Computed values

gaseous SnMeCl2, name: dichloro(methyl)tin by ωB97M-V//ωB97X-D3(BJ) => positive-ion energy change on relaxing from the neutral's geometry -1.01 eV, energy change of the anion on relaxation from the neutral geometry -0.68 eV
(110)-oriented silicon with hydrogen surface termination outside the reaction site, gain peak (mostly the Si-H stretch of SiH bonded to three Si) in the infrared difference spectrum (after less before, reacting groups only, field normal to the surface, 20 cm-1 line width) of the step SiH4(g) → SiH3* + H* (at two bonded surface atoms (bare Si and bare Si)), 1.3 nm² cell by r2SCAN+rVV10 (remark: the product may have lower forms) => wave number (harmonic) 2140 1/cm
one Ir atom on free-standing monolayer 1H-TaS2 with one Ta vacancy by r2SCAN+rVV10 on rev-vdW-DF2 geometries (remark: not checked against measurements; a trap on the path costs more to leave; leaving the opening costs more; noisy, as this method makes the sheet falsely magnetic) => trans-sheet penetration energy barrier measured from the as-landed position 0.02 eV
isolated neutral H–Ca atom pair, lowest electronic state found, head-on collision, by centre-of-mass energy by scalar-relativistic PBE0 (remark: not checked against measurements) => r_min(E = 1000 eV) 0.1343 Å, r_min(E = 3000 eV) 0.0637 Å
elementary step SiH2I2* → SiH2I* + I* on the Ru/Si-terminated (110) surface of RuSi in the CsCl structure type by optB88-vdW//rev-vdW-DF2 (remark: the same calculation in rev-vdW-DF2 missed its lab check; it probably has a faster way to split; only an estimate, as no saddle converged) => activation energy (Ea) relative to the adsorbed reactant state 0.18 eV, transition-state energy relative to the gas-phase reactant -1.55 eV
a-InGaZnO4 (cooling rate 3 K/ps), In atom (with a share of the trapped electrons; neighbours O at 2.09, 2.18, 2.23 and 2.28 Å; nearest metal Zn at 2.81 Å; 1.86 Å from the defect) at an O vacancy (charge 0; the missing O was bonded to 2 In and 1 Zn; nearest metals Zn at 1.6 Å, In at 1.9 Å, In at 1.9 Å, Ga at 3.3 Å and Zn at 3.6 Å) by r²SCAN (remark: such values missed their lab check, which had only other elements; a learned potential made the glass) => ¹¹⁵In NQCC (C_Q) 129 MHz, electric field gradient asymmetry parameter 0.79
initially clean InP(110) after adsorption of 8.2 F atoms per nm², removal of one surface atom as InF3(g), 1.47 nm² cell by RPBE//r2SCAN+rVV10 (remark: not checked against measurements; a rebuilt layer, which a real surface needn't reach; an upper bound) => ΔE_rem (minimum over sites found, any ligands supplied by the surface) 2.41 eV
unsupported (110) nanosheet comprising 8 cationic layers of t-ZrO2 (P42/nmc), indexed on a 3.6 × 3.6 × 5.2 Å cell, bare by r2SCAN+rVV10 (remark: the same calculation in HSE06 missed its lab check; it may have no barrier to the lower form; only metastable; the k-mesh can miss a band edge) => ionisation potential from the bulk valence band maximum averaged over the two faces 8.13 eV